According to r2SCAN+D3(BJ), Sb4O2S2TeSe in P-1, No. 2 (P-1 order with 67% unlike pairs) has a density of 5.517 g/cm³, a mean distance to the nearest neighbour of 2.332 Å, a lattice constant a of 6.104 Å, a lattice constant b of 8.188 Å and a lattice constant c of 10.85 Å.